Computed values

bond-breaking step that turns adsorbed CH4 into adsorbed CH3 plus hydrogen adatom on Ni/Si-terminated NiSi(111) | r2SCAN+rVV10//rev-vdW-DF2 (remark: the same calculation in rev-vdW-DF2 missed its lab check) | ETS − EIS, with the adsorbed reactant as initial state 1.09 eV | ETS relative to the gas-phase reactant 0.92 eV
α-cristobalite SiO2(101) surface with 4.9 F atoms per nm², surface O atom (bonded to 2 Si; 2.5 Å below the surface's top heavy atom; one of 16 alike) | r2SCAN ΔSCF on r2SCAN+rVV10 geometries (remark: its lab check passed, but had no case like this) | O 1s XPS binding energy on the vacuum scale with single-line experimental calibration 539.20 eV
gas-phase reaction Hf(NMe2)(OMe)3 → HfH(OMe)3 + MeN=CH2 | transition-state theory on r2SCAN-D4//PBE0-D3(BJ) (remark: not checked against measurements; the saddle lies below the separated products) | log10 k_uni (s⁻¹) in the high-pressure limit at 200 °C -6.6 | log10 k_uni (s⁻¹) in the high-pressure limit at 300 °C -3.3 | log10 k_uni (s⁻¹) in the high-pressure limit at 400 °C -0.9
reaction Ru(Me-amd)2* → Ru(CH3NC(CH3)NCH2)(Me-amd)* + H* on Ru(10-11), Me-amd: N,N'-dimethylacetamidinate | rev-vdW-DF2 (remark: this method missed its lab check) | ETS − EIS, with the adsorbed reactant as initial state 0.68 eV
Sc-doped polar orthorhombic ZrO2 (Pca2₁) with Sc on 6.25% of cation sites and charge-compensating vacancies on 1.56% of O sites, film orientation (111), +1% biaxial strain, Zr30Sc2O63 simulation cell, one quasi-random structure | r2SCAN+rVV10 | density 5.807 g/cm3 | effective phonon frequency of the polar modes 293 cm^-1
pair of neutral Li and Ca atoms in vacuum, lowest-lying state found, measured from the free-atom dissociation limit | scalar-relativistic Hartree-Fock (remark: not checked against measurements) | pair interaction energy at an interatomic distance of 0.3 Å 676.4 eV | pair interaction energy at an interatomic distance of 0.35 Å 474.4 eV | pair interaction energy at an interatomic distance of 0.4 Å 341.7 eV | pair interaction energy at an interatomic distance of 0.45 Å 253.1 eV | pair interaction energy at an interatomic distance of 0.5 Å 192.9 eV | pair interaction energy at an interatomic distance of 0.6 Å 121.5 eV
Si(111), with one H on each top Si atom, etch step (*Si)SiBr3 + Br2(g) → *SiBr + SiBr4(g) (Br2 breaking the last Si-Si back bond), 1.15 nm² cell | r2SCAN+rVV10 | Si-Br distance of the newly formed bond in the product 2.26 angstrom
2H-WSe2 [P63/mmc], P on Se's site next to interstitial H, 2H polytype, at the measured lattice, charge 0, C3v symmetry, local vibrational mode: the 2nd highest of 4, a bend or wag of H across its bond to P, 2-fold degenerate | RPBE | harmonic vibrational wavenumber 623 cm^-1